Calculated properties

aqueous [Co(C6H8N3O2)(H2O)3]⁺ ion, octahedral, quartet, ligand bound by 1 amine N, 1 carboxyl O and 1 ring N, protonated at ring N; ligand, in any protonation state: L-histidinate
functional: ωB97M-V/SMD//B3LYP-D4 with no outer waters
IAO charge on Co: 1.38 e
intrinsic atomic orbital charge on the L-histidinate ligand: -0.63 e
average IAO charge per water ligand: 0.08 e
intrinsic atomic orbital (IAO) charge of the most positive hydrogen: 0.433 e
electron spin population at the cobalt centre: 2.77